r²SCAN+rVV10 predicts that Na1 Rh1 S2 (space group #166) has a magnetic moment of 0.0 μB per atom.